Calculations on Bi incorporated on the Mo sublattice (BiMo) in 2H-MoTe₂ (#194) with r2SCAN+rVV10 (remark: the spin is unsure) yield a unpaired electrons (charge -2) of 1 and a local moment on the Bi atom (charge -2, in its PAW sphere) of 0.00 μB. With r2SCAN+rVV10, we obtain for the reaction O-H* + Ta(NMe2)5 → O-Ta(NMe2)4* + HNMe2 (first ligand exchange) on hydroxylated monoclinic ZrO₂(-111) surface bearing 4.5 bridging OH per nm² (1.33 nm² surface cell) a length of the new Ta-O bond in the product of 1.88 Å. Calculations on Zn diffusion along the Σ3 (111)[1-10] symmetric tilt grain boundary in fcc Cu with DFT-PBEsol (remark: the same calculation in r2SCAN missed its lab check) yield an activation energy including any defect formation (along [1-10]) of 1.99 eV, an activation energy including any defect formation (along [11-2]) of 1.99 eV, an activation energy in the easiest direction minus the bulk's of -0.02 eV and an activation energy in the easiest direction minus the bulk's, plus the segregation energy of -0.03 eV. With DFT-HSE06, we obtain for Ta in an interstitial position (Taᵢ) in ordered Hf₀.₅Zr₀.₅O₂ (#2) (ordered alloy, chemical potentials referenced to the elemental phases) (remark: a lower state may be missing; a hybrid suits this metal reservoir poorly; not checked against measurements) a formation energy with Fermi level at valence band top (charge 0) of 5.97 eV and a formation energy with Fermi level at valence band top (charge -1) of 10.82 eV. With HISS, we obtain for a regular Si-Si bond + F near the SiO₂/Si(001) interface (model 2) (1.9 Å from interface 1 on the Si side) (remark: one site in one model; a metastable level in HSE06; the same calculation in HSE06 missed its lab check) a transition level above valence band of Si (+1/0) of 1.26 eV. Calculations on beryllium-doped Hf₀.₅Zr₀.₅O₂ in the polar Pca2_1 phase, Be on 3.12% of cation sites with compensating V_O on 1.56% of O sites (on a (001) polar-phase template at -2% epitaxial strain, in its own energetically favored orientation, one Zr₁₆Hf₁₅BeO₆₃ quasirandom configuration) with HSE06 on r2SCAN+rVV10 geometries (remark: not checked against measurements) yield a calculated band gap (counting any defect levels) of 5.47 eV. With harmonic transition-state theory on optB88-vdW//rev-vdW-DF2, we obtain for bond scission in adsorbed SiIN(CH₃)₂ yielding SiN(CH₃)₂* + I* on the Si/Ti-terminated (131) plane of the C54 polymorph of TiSi₂ (Miller indices for a < b < c) (remark: the same calculation in rev-vdW-DF2 missed its lab check on barriers; a bond is so stretched that an adsorbate may be little more than its pieces) a log10 of the forward rate constant in s⁻¹ (200 °C) of 8.7, a log10 of the forward rate constant in s⁻¹ (300 °C) of 9.4 and a log10 of the forward rate constant in s⁻¹ (400 °C) of 9.9. With RPBE on r2SCAN+rVV10 geometries, we obtain for a slab of hexagonal wurtzite AlN(0001) in contact on both sides with the (0001) surface of short-circuited ruthenium electrodes (8 cation planes thick, hcp Ru strained to fit the film, abrupt single-domain model, with 2/3 N added for each outermost cation at its top interface, polarized away from the top interface) (remark: not checked against measurements; includes any change in the interface's reconstruction) an energy change from the stoichiometric interface (relative to N2 at 0 K, uncorrected) of 0.82 eV per N added.